Compound & Symmetry & System & Method & Remark & Closest sodium–nitrogen distance, charge state +4 [Å] & Magnitude of the Na displacement from its lattice site for defect charge +4 [Å] & Closest sodium–nitrogen distance, charge state -1 [Å] & Magnitude of the Na displacement from its lattice site for defect charge -1 [Å] \\
\hline
monoclinic ordered Sc$_{0.125}$Al$_{0.875}$N & Cm, no. 8 & Na incorporated on the Sc sublattice, an ordered alloy & HSE06 hybrid DFT & this charge state isn't settled & 2.30 & 1.31 & 2.14 & 0.07 \\